First-principles data

the reaction C2H5* + O* → C2H4* + OH* on Ru(10-15) | rev-vdW-DF2 | transition-state C–H bond length for the bond being broken: 1.42 Å | H···O distance in the TS geometry (bond making): 1.35 Å | rigid-slab imaginary frequency at the first-order saddle point, given as a positive number: 1478 cm^-1 | net atomic Bader charges summed over the adsorbate in the transition state: -0.79 e | E_ZPE(TS) − E_ZPE(IS): -0.12 eV
the reaction Ir(EtCp)(chd)* → Ir(cyclo[C(CHCH3)CHCHCHCH])(chd)* + H* on Ir(111) precovered with 5.0 O per nm², 1.61 nm² cell, chd: 1,3-cyclohexadiene | rev-vdW-DF2 | transition-state C–H bond length for the bond being broken: 1.50 Å | rigid-slab imaginary frequency at the first-order saddle point, given as a positive number: 811 cm^-1 | net atomic Bader charges summed over the adsorbate in the transition state: 0.41 e | E_ZPE(TS) − E_ZPE(IS): -0.17 eV
surface reaction HCHO_ads → HCO_ads + H_ads on single-crystal Mo(111) | rev-vdW-DF2 | transition-state C–H bond length for the bond being broken: 1.63 Å | rigid-slab imaginary frequency at the first-order saddle point, given as a positive number: 911 cm^-1 | net atomic Bader charges summed over the adsorbate in the transition state: -1.03 e | E_ZPE(TS) − E_ZPE(IS): -0.16 eV
CH3CH2CH2* ⟶ CH3CH2CH* + H* at the Si-terminated (011) facet of IrSi (lattice constants b < a < c) | rev-vdW-DF2 | transition-state C–H bond length for the bond being broken: 1.67 Å | rigid-slab imaginary frequency at the first-order saddle point, given as a positive number: 644 cm^-1 | net atomic Bader charges summed over the adsorbate in the transition state: -0.62 e | E_ZPE(TS) − E_ZPE(IS): -0.12 eV
surface reaction CHC_ads → C2_ads + H_ads on single-crystal Ni(111) | rev-vdW-DF2 | transition-state C–H bond length for the bond being broken: 1.46 Å | rigid-slab imaginary frequency at the first-order saddle point, given as a positive number: 881 cm^-1 | net atomic Bader charges summed over the adsorbate in the transition state: -0.84 e | E_ZPE(TS) − E_ZPE(IS): -0.17 eV
W(110): cyclo[CH2CH2CH2CH2CH2CH2]* → cyclo[CH2CH2CH2CH2CH2CH]* + H* | rev-vdW-DF2 | transition-state C–H bond length for the bond being broken: 1.59 Å | rigid-slab imaginary frequency at the first-order saddle point, given as a positive number: 975 cm^-1 | net atomic Bader charges summed over the adsorbate in the transition state: -0.38 e | E_ZPE(TS) − E_ZPE(IS): -0.16 eV
the reaction CH2C(O)CHC(CH2)O* → CH2C(O)CHC(CH)O* + H* on Rh(211) | rev-vdW-DF2 | transition-state C–H bond length for the bond being broken: 1.61 Å | rigid-slab imaginary frequency at the first-order saddle point, given as a positive number: 810 cm^-1 | net atomic Bader charges summed over the adsorbate in the transition state: -0.87 e | E_ZPE(TS) − E_ZPE(IS): -0.15 eV
surface reaction CH3CH(CH2)OH_ads → CH3C(CH2)OH_ads + H_ads on single-crystal Cu(111) | rev-vdW-DF2 | transition-state C–H bond length for the bond being broken: 1.55 Å | rigid-slab imaginary frequency at the first-order saddle point, given as a positive number: 957 cm^-1 | net atomic Bader charges summed over the adsorbate in the transition state: -0.23 e | E_ZPE(TS) − E_ZPE(IS): -0.19 eV
the reaction CH3CHCH2* → CH3CCH2* + H* on Al-terminated θ-CuAl2(001) | rev-vdW-DF2 | transition-state C–H bond length for the bond being broken: 1.87 Å | rigid-slab imaginary frequency at the first-order saddle point, given as a positive number: 154 cm^-1 | net atomic Bader charges summed over the adsorbate in the transition state: -1.61 e | E_ZPE(TS) − E_ZPE(IS): -0.16 eV
the reaction CH3CHCH3* → CH3CHCH2* + H* on Al-terminated Al3Ti(110) | rev-vdW-DF2 | transition-state C–H bond length for the bond being broken: 1.58 Å | rigid-slab imaginary frequency at the first-order saddle point, given as a positive number: 925 cm^-1 | net atomic Bader charges summed over the adsorbate in the transition state: -0.78 e | E_ZPE(TS) − E_ZPE(IS): -0.18 eV